Simulation summary

formula, space group, system, functional, remark, result
wurtzite AlN, P63mc, "Li on Al's site next to a vacancy of N, charge 0, spin 1/2, about Cs symmetry, nucleus: N with 4 Al at 1.85 to 1.91 Å, 1.85 Å from the atom with the most spin, mean of 2 alike, the lower in isotropic coupling's size of 2 such", PBEsol on HSE06 geometries, -, isotropic ¹⁴N hyperfine coupling a 4.88 MHz; axial ¹⁴N hyperfine coupling b (A∥ = a + 2b) 1.43 MHz; quadrupole coupling eQVzz/h of ¹⁴N 0.45 MHz; net spin on the atom (in its Voronoi cell) 0.028 electrons
SiO₂ film on (112̄0)-oriented 4H-SiC, -, Si atom (bonded to 3 O at 1.59 to 1.63 Å and 1 Si at 2.39 Å; 1.1 Å from the defect's centre; 4.2 Å into the amorphous SiO2 from the interface) at an O vacancy (charge 0; 3.1 Å into the amorphous SiO2 from the interface) in a stack, r²SCAN ΔSCF on HSE06 geometries, atoms' shifts narrowly missed their lab check; one small model of the interface; the frozen core made Si's shifts 12% too large in test molecules, core-level Si 2p binding-energy shift (relative to the same atom without the defect) -0.70 eV
hydroxylated h-La₂O₃(0001) (10.0 OH nm⁻²), -, "band of the bend of OH bonded to three La (mixed with the bend of OH bonded to Hf and two La; the 2nd highest in wavenumber of 3 such; 2 modes per cell) at the reacting site after the step O-H* + HfCl4 → O-HfCl3* + HCl, 1.2 nm² per periodic cell", rev-vdW-DF2, not checked against measurements; one of several forms of this termination; the product may have lower forms, "infrared intensity (per cell, field normal to the surface) 47 km/mol"
monoclinic Ga₂O₃, -, "oxygen vacancy defect adjacent to substitutional indium on the gallium site, charge +1, spin 1/2, on the Ga site with 4 O at a mean 1.84 Å and the O site with 3 Ga at a mean 1.91 Å, about Cs symmetry, nucleus: O with 4 Ga at 1.92 to 2.08 Å, 3.99 Å from the atom with the most spin", HSE06, this charge is never the stable one, isotropic ¹⁷O hyperfine coupling a -21.9 MHz; axial ¹⁷O hyperfine coupling b (A∥ = a + 2b) -3.20 MHz; net spin on the atom (in its Voronoi cell) 0.023 electrons; net s spin on the atom (in its PAW sphere) 0.003 electrons; net p spin on the atom (in its PAW sphere) 0.014 electrons
bare Ti(0001) slab, -, "O atom (in C2H3O; bonded to C, and to 3 Ti of the surface) of reacted acetic acid (split into C2H3O (on Ti) and OH (on Ti)), at a coverage of 0.84/nm²", r²SCAN+rVV10, other products may be lower, bond length O-C 1.41 Å; shortest bond length O-Ti (to the surface) 2.01 Å; longest bond length O-Ti (to the surface) 2.12 Å; height above the adsorbate-free surface's top heavy atom 1.3 Å
Ta₂Si, #140, "free-standing 0.72 nm thick (100) film, 7-atomic-layer slab with two Si-terminated surfaces", PBEsol on rescaled r²SCAN geometries, this method missed its lab check on elements' work functions, work function 4.64 eV
diamond (C), -, "substitutional magnesium atom adjacent to a substitutional beryllium atom, lowest-energy configuration for each charge state", HSE06, -, "lowest principal value of the elastic dipole (positive if it expands the crystal) (charge -2, Fermi level at the valence band top) 17.2 eV; middle principal value of the elastic dipole (positive if it expands the crystal) (charge -2, Fermi level at the valence band top) 40.9 eV; highest principal value of the elastic dipole (positive if it expands the crystal) (charge -2, Fermi level at the valence band top) 40.9 eV"
amorphous SiO₂ with 4.1 OH groups per square nanometer, -, "reaction O-H* + O-ZnCl* → (O)2Zn* + HCl (later ligand exchange; following O-H* + ZnCl2 → O-ZnCl* + HCl; the grafted Zn is bonded to one O and one OH of the surface), in-plane supercell area 1.45 nm²", HSE06-D3(BJ)//r²SCAN+rVV10, not checked against measurements; may be largely strain; one patch of a glass that a learned potential made, "reaction energy (to the separated products) 2.02 eV; reaction energy (to the adsorbed products, before desorption) 1.49 eV; desorption energy of the gaseous product 0.53 eV"